Formula & Space group & System & Theory & DOS within ~0.2 eV of E$_{F}$ [states/eV per atom] & E$_{strain}$ [meV/atom] & Uniaxial normal stress (compression negative) [GPa] \\
\hline
Sr$_{2}$CoGe & R3m & +1% uniaxial deformation along [0001] & PBEsol+SOC & 1.023 & 0.321 & 0.362 \\